At the DFT (LDA) level, PtSeTe (P3m1) shows a DOS within ~0.2 eV of E$_{F}$ of 0.345 states/eV per atom and an average v$_{F}$ of 5.134 10⁵ m/s. According to DFT-PBE, the (100) surface of HfSiO4 (Pmn21) (8.9 Å film) (remark: doubtful: it includes the strain energy of another functional's geometry) has a specific surface energy of 0.78 J m-2. According to SCAN, neutral Li at an interstitial site in CGeSi$_{14}$ (P-4m2) (supercell size: 32 atoms) has a calculated maximum bandgap in the neighbourhood of the Fermi energy of 0.293 eV and a calculated gap between the highest occupied and lowest unoccupied levels of 0.000 eV. At the HSE06@PBE level, wurtzite AlN (P63mc) shows a calculated band gap of 5.38 eV. Experiment gives AlN (P63mc) a band gap of 6.2 eV (adamantine, 300 K). At the DFT (r2SCAN) level, an In-for-Ge substitution in ordered Ge$_{0.125}$Si$_{0.875}$ (R3) (1-in-4 replacement) shows a DOS within ~0.4 eV of E$_{F}$ of 0.118 states/eV per atom. According to PBE+D3(BJ), RuFeCTe (Pmn2$_{1}$) has a formation energy of 0.25 eV/atom. According to HSEsol, PbCl2-type CaF$_{2}$(010) surface (7.1 Å thin film) has a CBM depth below vacuum of 1.07 eV. According to hybrid DFT (HSE06), BiTaTe4 (Pmn21) has a calculated band gap of 0.00 eV. According to DFT-PBE, Si$_{2}$GeO$_{6}$ (C2) has a lattice constant a of 8.807 Å, a unit-cell edge length b of 5.005 Å and a lattice parameter c of 5.575 Å. At the vdW-DF level, a C-for-N substitution (site 3 of 3) in YSc$_{4}$N$_{5}$ (R-3m) (6.67% C doping) (remark: doubtful) shows a total magnetization of the cell of 0.000 Bohr magnetons and a largest local magnetic moment (spin contribution) of 0.000 Bohr magnetons. According to BLYP, NiCuAl$_{2}$(010) surface (Cm) (5.8 Å thin film) (remark: doubtful: it includes the strain energy of another functional's geometry) has a specific surface energy of 1.27 J m-2. According to PBE0, neutral Mo on the Se site in Mo$_{2}$S$_{2}$SeTe (P3m1) (supercell size: 24 atoms) has a calculated maximum bandgap in the neighbourhood of the Fermi energy of 1.329 eV, a calculated gap between the highest occupied and lowest unoccupied levels of 1.329 eV, a total magnetization of the cell of 2 Bohr magnetons and a largest local magnetic moment (spin contribution) of 2.267 Bohr magnetons. At the rev-vdW-DF2 level, a sheet of SnBiSbTe$_{4}$ (R3m) (1-layer) shows an energy of cleavage of 0.34 J m-2. According to DFT-PBEsol, In$_{2}$GaAsSb$_{2}$(11-20) surface (P3m1) (8.8 Å thin film) has a calculated band gap of 0.69 eV. According to MACE-MPA-0 (machine-learned potential), LaY$_{3}$N$_{4}$ (Pm-3m) has a formation energy of -1.59 eV/atom. At the DFT-PBE level, neutral Zr on the Hf site in ordered Hf$_{0.5}$Zr$_{0.5}$O$_{2}$ (P2$_{1}$/m) (supercell size: 24 atoms) shows an average outward movement of the atoms coordinating the defect site of 0.014 Å and a maximum host-atom displacement of 0.015 Å. At the DFT-PBEsol level, neutral O at an interstitial site in face-centered cubic Ir (pure-element reservoirs, 27-atom supercell) (remark: doubtful) shows an energy of formation of 3.16 eV. According to DFT (LDA), ordered Mg$_{0.5}$Zn$_{0.5}$O(010) surface (Cm) (5.0 Å thin film) has a CBM depth below vacuum of 3.39 eV. At the DFT-PBE level, a S-for-Cl substitution in RbVCl$_{3}$ (P6$_{3}$/mmc) (16.7% S doping) shows a lattice constant a of 7.163 Å, a lattice parameter c of 6.002 Å, a mean distance between the dopant and its 2 nearest neighbours of 2.341 Å and a relative variation of the volume per atom of -2.598 %. At the DFT (LDA) level, MgO(110) surface (Fm-3m) (13.5 Å thin film) shows a CBM depth below vacuum of 2.39 eV. Experiment gives MgO (Fm-3m) an electron affinity of 0.85 eV. According to DFT-PBE, Cl substituting for Se (site 1 of 2) in Cd3SeTe2 (P3m1) (1 in 6) (remark: doubtful: the moment doesn't fit the electron count, so bands are partly filled on this k-mesh) has a total magnetization of the cell of 0.551 Bohr magnetons and a largest local magnetic moment (spin contribution) of 0.099 Bohr magnetons. According to PET-MAD-S 1.6 (machine-learned potential), the (11-20) surface of WC-type NbN (P-6m2) (4.4 Å film) has a specific surface energy of 3.20 J m-2. According to PBEsol+D3(BJ), Mg$_{6}$S$_{3}$Te$_{2}$Se(10-10) surface (P31m) (12.8 Å thin film) has a CBM depth below vacuum of 3.52 eV. According to DFT-PBE, NbIrGe(010) surface (Pnma) (3.9 Å thin film) has a calculated band gap of 0.00 eV.